## 1T-TiSe2
optB88-vdW results
electronic DOS in a window of about ±0.2 eV centered on the Fermi energy: 0.287 states/eV per atom
average Fermi velocity: 3.953 10⁵ m/s

## YbNaS2 (R-3m, no. 166), Xe_i⁰, pure-element reservoirs, 28-atom supercell
r2SCAN+rVV10 results
remark: doubtful: it includes the strain energy of another functional's geometry
E_f: 5.69 eV

## CuCoO4 (Cmmm, no. 65), Au_Cu, 1/4 substitution
WC results
electronic DOS in a window of about ±0.4 eV centered on the Fermi energy: 0.681 states/eV per atom
spin polarization P close to the Fermi level: -24.54 %
total spin magnetic moment of the cell: 7.499 μB
largest single-site spin moment (m_max): 0.892 μB

## Au2LaSi2 (I4/mmm, no. 139), Si_Au⁰, 25-atom simulation cell
revPBE results
electronic DOS in a window of about ±0.4 eV centered on the Fermi energy: 0.280 states/eV per atom

## YBiO2Te (I4mm, no. 107), (100) facet, 7.8 Å thin film
MACE-MPA-0 (machine-learned potential) results
surface energy per unit area: 0.64 J m-2

## Sn4As3 (R-3m, no. 166), (10-11) facet, 3.6 Å thin film
DFT (PBE) results
mean nearest-neighbor separation: 2.697 angstrom
film thickness t from the outermost nuclear positions: 2.515 angstrom
shortest interatomic distance d_min: 2.660 angstrom

## Al3PAs2 (P3m1, no. 156)
DFT (PBE) results
bulk modulus: 72 GPa

## ordered Hf0.25Zr0.25Ti0.5S2 (P3m1, no. 156), V_Ti⁰ (site 2 of 2), pure-element reservoirs, 36-atom supercell
PBE+D3(BJ) results
E_f: 5.62 eV

## MnMg3Te4 (P-4m2, no. 115)
DFT (LDA) results
length of lattice vector a: 4.438 angstrom
unit-cell parameter c: 12.56 angstrom

## Mg2CdZnS2O2 (Pm)
MACE-MPA-0 (machine-learned potential) results
bulk modulus: 72 GPa

## ordered FeSe0.5Te0.5 (P-6m2, no. 187)
PET-OMat-S (machine-learned potential) results
bulk modulus: 60 GPa

## β-W, (111) facet, 8.4 Å thin film
DFT (PBEsol) results
electronic DOS in a window of about ±0.2 eV centered on the Fermi energy: 0.904 states/eV per atom

## SiC (C2/m, no. 12), (100) facet, 10.0 Å thin film
hybrid DFT (HSE06) results
calculated band gap: 1.56 eV
expt.: bulk SiC (α, P63mc): band gap 3.0 eV (300 K)

## bcc Fe, (001) facet, 8.5 Å thin film
DFT (r2SCAN) results
net magnetization: 2.84 μB per atom

## modderite (CoAs), (010) facet, 6.9 Å thin film
DFT (r2SCAN) results
remark: doubtful: it includes the strain energy of another functional's geometry
surface energy per unit area: 1.42 J m-2

## Cu2WS2Se2 (Fmm2)
LDA+U results
volume per atom: 21.0 Å³ per atom